Simulation summary

At the RPBE ΔSCF on r²SCAN+rVV10 geometries level, a Ni atom (in C3NiO3; bonded to 3 C, and to 3 W of the surface) of the adsorbed product of the step Ni(CO)4 → Ni(CO)3* + CO* on bare W(110) (coverage 0.88 per nm²) (remark: its lab check passed, but had no case like this; its calibration, in a metal, may not carry over; the product may have lower forms; less sure for a transition metal in a compound) shows a core-level Ni 2p3/2 binding energy (from the Fermi level, calibrated to one measured line) of 853.48 eV.